According to r2SCAN+rVV10, tetragonal RaSrSF₂ (space group P4/nmm) has a volume per atom of 21.8 Å³/atom.

According to r2SCAN+U+rVV10, CoCrI4 (space group Pc) has a volume per atom of 32.2 Å³/atom.

According to HSE06+D3, triclinic Cu₂PtI₄ (space group P-1) has a total magnetic moment per atom of 0.00 μB/atom.

At the r²SCAN level, tetragonal MgBeH₄ (space group I-4) shows a calculated minimum direct energy gap of 6.23 eV.

At the r²SCAN level, rhombohedral Nb₅Co₉Ga₃Ge₂ (space group R3m) shows a volume per atom of 13.4 Å³/atom.

According to r²SCAN, orthorhombic Li₂BaO₂ (space group Pnma) has a modulus of elasticity in shear of 32 GPa and a Young modulus of 85 GPa.

At the PBE level, hexagonal DyPt₂Ga (space group P6₃/mmc) shows a K0 of 132 GPa.

According to r²SCAN, Na2PdTe (space group Cmcm) has a calculated minimum direct energy gap of 0.70 eV.